compound; space group; case; functional; remark; result
diamond(111), with one H on each top C atom, after replacing 1.1 H per nm² by F; -; 0.88 nm² surface cell; r2SCAN+rVV10; this method missed its lab check on level shifts; shift of the vacuum level from the unmodified surface (against the potential deep in the slab) 0.32 eV
monoclinic ZrO2; P21/c; C on O's site next to Ga on Zr's site, charge 0, spin 1/2, on the O site with 3 Zr at a mean 2.09 Å, about C1 symmetry, nucleus: O with 4 Zr at 2.13 to 2.36 Å, 2.81 Å from the atom with the most spin; HSE; this charge is never the stable one; "principal ¹⁷O hyperfine value (smallest in size) -6.68 MHz; principal ¹⁷O hyperfine value (middle in size) -6.88 MHz; principal ¹⁷O hyperfine value (largest in size) -14.5 MHz; core-polarization part of the isotropic ¹⁷O hyperfine coupling 1.73 MHz"